Computed values

With r²SCAN, we obtain for trigonal ZrTc2O6 [P-31m, No. 162] a density ρ of 6.11 g/cm^3, an energy relative to the most stable decomposition products of 53 meV per atom and an E_coh of 6.22 eV per atom.
Calculations on rhombohedral CoMn(BO3)2 [R-3, No. 148] with r2SCAN+U yield a density ρ of 4.41 g/cm^3 and an energy relative to the most stable decomposition products of 8 meV per atom.
Calculations on Sc2ZnSi2 [P4/mbm] with r²SCAN yield a density ρ of 4.09 g/cm^3, an energy relative to the most stable decomposition products of -1 meV per atom, an E_coh of 4.48 eV per atom and a total density of states (TDOS) at E_F of 0.24 per eV per atom.
With r2SCAN+U, we obtain for orthorhombic Y2MnFeO7 [Imma, No. 74] a density ρ of 5.38 g/cm^3 and a total density of states (TDOS) at E_F of 0.165 per eV per atom.